- trigonal SrSnTeO₆ in P312, trigonal, missing Te atom, in the growth that favours it most: r²SCAN with HSE06 band edges defect formation energy at the valence band maximum (q = -3) 19.64 eV, defect formation energy at the valence band maximum (q = -4) 24.34 eV, defect formation energy at the valence band maximum (q = -5) 29.27 eV, defect formation energy at the valence band maximum (q = -6) 34.41 eV
- rhombohedral AuGaO₂(01-15) surface in R-3m, rhombohedral, outermost layer half a plane of Au, subsurface O: r2SCAN meta-GGA E_vac − EF 5.2 eV
- Ga2O3, Cl migration by the vacancy mechanism, β-phase, on O's site, paired with a vacancy of O, charge +3: RPA+ on r²SCAN's orbitals (remark: The guest and the vacancy have formal charges of one sign, so they may repel, and be kept together only by the definition; this method missed its lab check) migration barrier along [0 1 0] 1.93 eV
- SrSbAs in P21/m, (001) surface, ending in half a plane of Sr over As and, on the other side, ending in half a plane of Sr over Sb: r²SCAN+rVV10 surface energy γ̄ (mean of top and bottom surfaces) 0.95 J m⁻², average of the principal surface stresses (mean of both faces, tension positive) 0.2 N/m
- monoclinic C₁₀H₈Br₄CdN₂(0 1 0) surface in P2₁/c, monoclinic, outermost layer H, subsurface Br, C (out of CN), half a plane of C, H, half a plane of C, half a plane of C, H, half a plane of C, N (out of CN), H and Br, from the bulk band edges: HSE06 hybrid DFT valence band maximum below the vacuum level 5.6 eV
- Sc2S3 in C2/m, N on S's site, site 4i at 0.26 0 0.76: r²SCAN with HSE06 band edges (+1/-1) CTL above the VBM 0.33 eV, (+1/-1) CTL below the CBM 1.58 eV
- RbAgSe4 in P212121, Se vacancy, site 4a at 0.13 0.68 0.62, in the growth that favours it most: r²SCAN+rVV10 with HSE06 band edges (remark: further charges may be stable) defect formation energy with EF halfway between the VBM and CBM 0.86 eV
- orthorhombic TiSn₇O₁₆ in Immm, orthorhombic, Mn dopant on a Sn site, site 2c at 0.5 0.5 0: r²SCAN with HSE06 band edges emission bandwidth at 300 K for hole capture by a center of charge -1 0.64 eV
- monoclinic Hg₂P₂Se₆ in C2/c, monoclinic, S dopant on a Se site, site 8f at 0.12 0.42 0.12, in the growth that favours it most: r²SCAN+rVV10 with HSE06 band edges defect formation energy at the valence band maximum (q = 0) 0.06 eV, defect formation energy at the valence band maximum (q = -1) 2.60 eV, defect formation energy at the valence band maximum (q = -2) 3.93 eV
- GdLuO3 in Pnma, (110) surface, ending in Gd (out of GdO) over O, O (out of GdO), O, 2 Lu, O, GdO, O, O, GdO and O: r2SCAN meta-GGA surface energy σ 1.5 J m⁻²
- monoclinic Mg₂Ge₃O₈ in C2/m, monoclinic, missing Ge atom, site 2a at 0 0 0: r²SCAN with HSE06 band edges ZPL position for electron capture by a center of charge -3 1.45 eV, Franck–Condon shift for electron capture at charge -3 1.25 eV, average phonon energy for electron capture in charge state -3 60 meV, lower bound on the electron–phonon coupling strength (Huang–Rhys S) for electron capture at defect charge -3 20.7, classical barrier height Eb for radiationless electron capture at defect charge -3 0.01 eV
- α-GeTe in R3m, Zr on Ge's site, in the growth that favours it most: r²SCAN+rVV10 with HSE06 band edges (remark: further charges may be stable) defect formation energy at the valence band maximum (q = +2) 1.27 eV, defect formation energy at the valence band maximum (q = +1) 1.80 eV
- tetragonal AgCuInGaTe₄ in I-4, tetragonal, Sn dopant on an In site, in the growth that favours it most: r²SCAN+rVV10 with HSE06 band edges defect formation energy at the valence band maximum (q = +1) 0.10 eV, defect formation energy at the valence band maximum (q = 0) 0.78 eV, defect formation energy at the valence band maximum (q = -1) 1.79 eV
- rhombohedral LiSr₃SbO₆(11-20) surface in R-3c, rhombohedral, outermost layer 2 Sr, subsurface 2 O, from the bulk band edges: r2SCAN meta-GGA CBM depth below vacuum -0.2 eV
- orthorhombic ErMoB₄(0 1 0) surface in Pbam, orthorhombic, outermost layer B, subsurface B and Er, from the bulk band edges: r2SCAN meta-GGA (remark: 4f levels left out) valence band maximum below the vacuum level 4.6 eV
- tetragonal CrMoO₄F(0 0 1) surface in P4/nmm, tetragonal, outermost layer CrO₄F, subsurface 2 Mo: r²SCAN+U energy of the lowest unoccupied surface state below the CBM 0.69 eV, half the trace of the surface stress tensor (tensile positive) 1.1 N/m